DFT results

At the HSE06 on r²SCAN+rVV10 geometries level, antipolar orthorhombic Pbca ZrO2 with cation fractions of 6.25% gallium and 6.25% vanadium (stress-free, one quasi-random Zr28Ga2V2O64 cell) (remark: not checked against measurements) shows an energy relative to the monoclinic phase of 92.8 meV per formula unit.
At the HSE06+D3(BJ) level, the F-decorated V_O near the interface between amorphous Al2O3 and monolayer MoS2 (1.5 Å into the amorphous Al2O3 from interface 1) (remark: one site in one model; not checked against measurements) shows a binding energy E_b referenced to an isolated F atom, positive for a bound state, with the defect charge unchanged at +1 of 7.51 eV.
According to one-shot HSE06 on r²SCAN+rVV10 orbitals and geometries, a free-standing (111) film of 6 cation layers cut from polar orthorhombic (Pca21) ZrO2 (polar axis c, with 1 × (OH⁻ added on the positive face and H⁺ added on the negative face), doped with 1 Ti for Zr per 46 Å² cell, dopants in the middle layers) (remark: not checked against measurements; sensitive to the arrangement of H; the k-mesh can miss a band edge) has an ionization potential (IP) on the positive-polarization side of 7.30 eV, an ionization energy (IE) at the face with negative polarization charge of 6.85 eV, an electron affinity of the positive polar surface of 2.48 eV, an EA (negative polar face) of 2.03 eV and a theoretical band-gap energy (counting any surface states) of 4.82 eV.
At the HSE06 level, Sn on Hf's site next to Sn on Hf's site in monoclinic HfO2 in P21/c (in its lowest form at each charge) (remark: not checked against measurements) shows a lowest principal value of the force dipole tensor at defect charge q = -2, Fermi level at the top of the valence band (positive when it dilates the crystal) of 14.3 eV, an intermediate principal component of the defect elastic dipole in charge state -2, Fermi energy at the valence-band maximum, positive for a defect that expands the host of 17.7 eV and a maximum eigenvalue of the elastic dipole tensor P_ij for q = -2 and E_F = E_VBM (positive = expansive) of 31.5 eV.
At the PBE0-D3(BJ) on r²SCAN+rVV10 geometries level, the reaction Ti-O + H2 → Ti-H + H-O of one molecule with one Ti-O bond in SrTiO3 in the amorphous state (at one 1.84 Å bond picked for a low product, with the attacked Ti bonded to 5 O, and the leaving O to 1 Ti and 4 Sr at angles of 89°, 95°, 105° and 159° to the bond) (remark: barely checked against measurements; a learned potential made the glass; other bonds change too; probably about 0.2 eV too low, to judge by coupled cluster on molecules; the search is unsure in glasses with a metal; reducing the cations instead may be far more favourable; includes the molecule's move from another atom, where it may react more easily; the attacked bond doesn't fully break) shows a ΔE‡ relative to the molecule's lowest minimum beside the bond of 0.90 eV.
According to r2SCAN, an O vacancy holding one H in amorphous In-Si oxide (In:Si = 14:1) (charge -1, with H bonded to In at 1.82 Å, In at 2.21 Å, and 2.65 Å from the nearest O) (remark: a learned potential made the glass; this method's wavenumbers just missed their lab check) has a frequency of the highest harmonic H mode of 1400 cm^-1 and a Bader atomic charge of H of -0.48 e.
According to HSE06, a beryllium-for-gallium substitution adjacent to a germanium-for-gallium substitution (Be_Ga–Ge_Ga) in beta-Ga2O3 (charge +1, spin 1/2, on the Ga site with 4 O at a mean 1.84 Å and the Ga site with 4 O at a mean 1.84 Å, about C1 symmetry, nucleus: Ga with 6 O at 1.94 to 2.09 Å, 4.17 Å from the atom with the most spin) (remark: the isotropic part lacks core polarization) has an isotropic hyperfine parameter a(⁶⁹Ga) of -4.04 MHz and a b(⁶⁹Ga) (axial hf term, A∥ = a + 2b) of 0.23 MHz.
According to r2SCAN, α-Ga2O3 (R-3c) containing 2.6×10²¹ cm⁻³ substitutional Ti on Ga sites (6.25% site fraction) (periodic array of neutral dopants, at the undoped r2SCAN lattice, site symmetry 1, no spin-orbit coupling) (remark: not checked against measurements; another form is close in energy, and other methods may prefer it) has a mean energy of the third-lowest majority-spin Ti d level in the conduction band above the valence band edge of 6.87 eV, a bottom of the third-lowest majority-spin Ti d level in the conduction band (above the valence band edge) of 6.35 eV, a top of the third-lowest majority-spin Ti d level in the conduction band (above the valence band edge) of 7.89 eV, an occupancy of the third-lowest spin-majority Ti-derived d level within the CB of 0.0 % and a share on Ti of the third-lowest majority-spin Ti d level in the conduction band of 45 %.
According to PW6B95-D3(BJ)//ωB97X-D3(BJ), the gas-phase conversion of SiCl(CH3)3 to Si(CH3)3(OCH2CH3) via protonolysis by CH3CH2OH with release of HCl has a ΔH of reaction at 298 K of 7.1 kJ/mol.
According to r²SCAN+rVV10, the band of the wag of CH2 bonded to C and Ir (one mode per cell) at the reacting site after the step Ru(EtCp)2 → C14H17Ru* + H* (Ru(EtCp)2 dissociates at a C-H bond of an ethyl's CH3) on Ir(111), with a quarter layer of O in fcc hollows (2×2) (1.0 nm² cell) (remark: the product may have lower forms) has a share of the assigned vibration in the band of 66 %.
According to HSE06, a germanium vacancy adjacent to a lithium interstitial defect (V_Ge–Li_i) in Ge-I (net spin 2 μB at charge -1 and 1 μB at charge -2) (remark: the spin is unsure; less sure for a partly filled level; depends on the cell's size) has a configuration-coordinate difference ΔQ between the q = -1 and q = -2 equilibrium geometries of 1.32 amu^½ Å and a maximum atomic displacement between charge states -1 and -2 of 0.07 angstrom.
At the rev-vdW-DF2 level, the band of the symmetric Si-C stretch of CH3 bonded to Si (one mode per cell) at the reacting site after the step SiMe3(NMe2) → SiMe3* + NMe2* on Ru(0001)-(2×2)-O (hcp hollow, 1/4 ML) (1.0 nm² cell) (remark: the product may have lower forms) shows a bond length averaged over the stretching bonds of 1.871 angstrom.
According to r²SCAN with half a core hole, an O atom (neighbours Ga at 1.91 Å (which has 5 O), Ga at 2.02 Å (5 O), In at 2.05 Å (6 O), In at 2.23 Å (6 O)) in In-Ga-O in the amorphous phase (In:Ga at. ratio 1:5) (defect-free, quenched sample 3, 1 eV broadening, energy scale calibrated to ZnO's measured peak) (remark: not checked against measurements; a learned potential made the glass) has an O K-edge XANES peak height (absolute cross section, peak 1 of 2) of 0.99 Mb and a cross section at the 2nd of 2 maxima in the O K-edge NEXAFS of 1.03 Mb.
At the HSE06 (relaxed in HSE06) level, vacant O site in amorphous In2O3 (180-atom sample no. 2) (remark: a learned potential made the glass; not checked against measurements; corrected for the glass's own relaxation) shows a migration energy for long-range transport measured from the global-minimum site, charge state +2 of 1.31 eV.
According to optB88-vdW//rev-vdW-DF2, CH3OH(ad) → CH2OH(ad) + H(ad) on Mo(110) with toluene precoverage 1.1 nm⁻² (1.75 nm² cell) (remark: the same calculation in rev-vdW-DF2 missed its lab check on clean surfaces' barriers; any barrier to entering the layer is left out) has a TS energy vs. gas-phase reactant of -0.01 eV.
According to r²SCAN+rVV10, the etch step (*Si)3Si(OH) + HF(g) → (*Si)2SiF(OH) + *SiH (HF breaking the Si-Si back bond) on Si(111), with one OH on each top Si atom (1.15 nm² cell) (remark: not checked against measurements) has an energy change on adsorption of the intact reactant (negative if bound) of -0.82 eV and a product energy minus the sum of the isolated reactant energies of -0.82 eV.
According to RPBE//rev-vdW-DF2, the reaction Cu(hfac)2* → Cu(hfac)* + hfac* on Al-terminated θ-CuAl2(001) precovered with 10.9 H per nm² (1.83 nm² cell, hfac: hexafluoroacetylacetonate) (remark: the surface itself rearranges; the layer rearranges into a higher form than its reference, and a lower one may exist; it may split as it lands; the saddle has no imaginary mode on a rigid slab) has an energy barrier for the surface reaction from the adsorbed initial state of 0.07 eV.
According to rev-vdW-DF2, the reaction Co(iPr-amd)2* → Co(CH3CH(CH3)NC(CH3)NC(CH3)CH3)(iPr-amd)* + H* on Co/Si-terminated CoSi(100) precovered with 3.8 I per nm² (1.56 nm² cell, iPr-amd: N,N'-diisopropylacetamidinate) (remark: this method missed its lab check on clean surfaces' barriers; the program warned about an electronic state; the search may have missed a lower arrangement of the layer; any barrier to entering the layer is left out) has a TS energy vs. gas-phase reactant of -1.18 eV.
At the r²SCAN+rVV10 level, the etch step (*O)SiF3 + CH2F2(g) → *OCH2F + SiF4(g) (CH2F2 breaking the last Si-O back bond; once the site has reacted with 1 HF) on α-quartz SiO2(0001) with 9.7 geminal silanols per nm² (1.44 nm² cell) shows a length of the new oxygen–carbon bond in the reaction product of 1.37 angstrom.
According to DD-PBE0 on HSE06 geometries, a boron-for-silicon substitution adjacent to a beryllium-for-silicon substitution (B_Si–Be_Si) in 4H-SiC (4H polytype, charge 0, spin 1/2, on the hexagonal site of Si and the hexagonal site of Si, about C1 symmetry, nucleus: C with 4 Si at 1.89 to 1.93 Å, 3.06 Å from the atom with the most spin) (remark: the cell is far too small for this state) has an isotropic ¹³C hyperfine coupling constant of 2.54 MHz, a b(¹³C) (where A∥ = a + 2b) of 3.27 MHz and a local spin population from Voronoi analysis of 0.029 electrons.
According to r²SCAN+rVV10//rev-vdW-DF2, CO(a) → C(a) + O(a) over the Si/Ti-terminated Ti5Si3(0001) facet (remark: the same calculation in rev-vdW-DF2 missed its lab check; run without spin, with rev-vdW-DF2's change with spin added; the program warned about an electronic state) has an energy barrier for the surface reaction from the adsorbed initial state of 0.98 eV and a TS energy vs. gas-phase reactant of -1.77 eV.
According to PBEsol ΔSCF on r²SCAN+rVV10 geometries, an O atom (bonded to C and Ti; one of 2 alike) of intact adsorbed Ti(OiPr)4 on amorphous Al2O3 with 7.2 OH groups/nm² (coverage 0.45 per nm²) (remark: not checked against measurements; one small patch, and a learned potential made the glass; the surface is metastable, as it has a lower form; a bond of the surface opens) has a core-level O 1s binding-energy shift relative to O bonded to C and Ti in gaseous Ti(OiPr)4 of 0.38 eV.
At the rev-vdW-DF2 level, an ordered monolayer of the amine C6H7N (R-NH2 → RNH2*, R = phenyl) on uncoated RuO2(110) substrate (5.1 molecules per nm², 2 per cell) (remark: r2SCAN+rVV10's magnetism here may be an artefact; without spin, though the layer may be magnetic) shows an average number of bonds anchoring the adsorbate to the surface of 1 per molecule and an average N–Ru bond length (molecule–surface) of 2.25 angstrom.
At the r2SCAN level, InN (space group P63mc) doped with 2.0×10²¹ cm⁻³ O (6.25% of the N sublattice) (periodic array of neutral dopants, at the undoped r2SCAN lattice, no spin-orbit coupling) (remark: the same calculation in HSE06 missed its lab check) shows a shift of the absorption edge to higher energy in the dopant-free host with the same number of extra electrons in jellium of 2.300 eV, an electron optical mass in the jellium-doped pure host at equal carrier density of 0.577 m_0 and an unscreened ω_p of the jellium-compensated pristine host at equal electron concentration of 2.19 eV.